DFT results

We ran RPBE on rescaled PBEsol geometries on atomic chlorine adsorbed on the (110) surface of AlNi (Pm-3m) (vicinal (5 4 -1), unreconstructed, [1-11] step direction, terrace width 10.5 Å, Cl in the middle of the terrace (1 Al + 2 Ni of the terrace), 9.9 Å of step per Cl) (remark: not checked against measurements) and found that its energy relative to the most stable terrace site (lower of 2 distinct values) is 0.01 eV and its energy relative to the most stable terrace site (higher of 2 distinct values) is 0.03 eV.
We ran RPBE on rescaled PBEsol geometries on atomic bromine adsorbed on the (111) surface of Cu (Fm-3m) (hcp-bound Br at the A step (2 Cu_edge, 1 Cu_terrace), unreconstructed (557) vicinal with 12.4 Å wide terraces, step coverage 1 Br per 7.6 Å) (remark: not checked against measurements) and found that its E − E(most stable terrace site) is -0.28 eV.